First-principles data

We ran DFT-PBEsol on Ta7Ge [#200] and found that its E_f is -0.12 eV/atom.
When Ca8Pd5AuZn2 [Fmm2] (Fmm2 order with 33% unlike pairs) is calculated with DFT-r2SCAN, the E_f is -0.63 eV/atom.
When Sc5AsTe4 [Immm] is calculated with SCAN+rVV10, the E_f is -1.30 eV/atom.
When Al4SrBaO8 [#1] is calculated with DFT-HSE06 (remark: doubtful: it includes the strain energy of another functional's geometry), the E_f is -3.20 eV/atom.
When orthorhombic Cu2GeSe3 is calculated with DFT-HSE06 (remark: doubtful: it includes the strain energy of another functional's geometry), the E_f is -0.35 eV/atom. In the lab, it shows a formation enthalpy of -173.9 kJ/mol (298 K, EMF).
We ran DFT (LDA) on InSbSe2 [#123] (remark: doubtful: it includes the strain energy of another functional's geometry) and found that its E_f is -0.26 eV/atom.
We ran DFT-PBEsol on Pb4BeMgS6 [#8] and found that its E_f is -0.69 eV/atom.
We ran DFT-r2SCAN on PtNiFe2Ge8 [#71] and found that its E_f is 0.05 eV/atom.